Computed values

## W2TiMoTe8 (tungsten titanium molybdenum telluride) (space group No. 156), V_Te^{0} (site 2 of 8), 36-atom supercell, referenced to the pure elements
PET-OMat-S (machine-learned potential) results
remark: doubtful: it includes the strain energy of another functional's geometry
formation energy: 2.09 eV

## Sc2Co3Al intermetallic (space group No. 166), V_Al^{0}, 24-atom supercell, referenced to the pure elements
DFT (PBEsol) results
formation energy: 2.95 eV

## Hf2S5Se3Ta2 (space group No. 156), Se_S^{0} (site 5 of 5), 36-atom supercell, referenced to the pure elements
HSE06+D3(BJ) results
remark: doubtful: it includes the strain energy of another functional's geometry
formation energy: 0.35 eV

## YPt2B2C (space group I4/mmm), neutral C vacancy, 30-atom cell, from the pure elements
DFT (PBEsol) results
formation energy: 1.15 eV

## BaPtAuAs2 (barium platinum gold arsenide) (space group No. 129), V_Au^{0}, 30-atom supercell, referenced to the pure elements
DFT (PBEsol) results
formation energy: 0.38 eV

## Ti5Cu3 (space group P4/mmm), neutral Ti-on-Cu antisite (site 2 of 2), 32-atom cell, Cu-rich
MS-B86bl results
remark: doubtful: it includes the strain energy of another functional's geometry
formation energy: 1.05 eV

## Pt3Pd13 intermetallic (space group No. 38), V_Pd^{0} (site 7 of 7), 32-atom host supercell, Pt-rich regime
DFT (PBEsol) results
formation energy: 1.31 eV

## NbCoP (niobium cobalt phosphide) (space group No. 157), V_Nb^{0}, 27-atom supercell, referenced to the pure elements
DFT (PBEsol) results
formation energy: 1.86 eV

## Ca3Ga2Ge2 (calcium gallium germanide) (space group No. 71), V_Ge^{0}, 35-atom supercell, referenced to the pure elements
r2SCAN meta-GGA results
formation energy: 2.49 eV

## TiFe2Ga (space group Fm-3m), neutral Fe vacancy, 32-atom cell, from the pure elements
BEEF-vdW results
remark: doubtful: it includes the strain energy of another functional's geometry
formation energy: 1.38 eV

## Ba2In2O5 (barium indium oxide) (space group No. 25), V_O^{0} (site 2 of 4), 36-atom supercell, referenced to the pure elements
HSE06 hybrid DFT results
remark: doubtful: it includes the strain energy of another functional's geometry
formation energy: 3.55 eV

## Ba3Au4Al4 intermetallic (space group No. 121), V_Al^{0}, 33-atom supercell, referenced to the pure elements
r2SCAN meta-GGA results
formation energy: 0.52 eV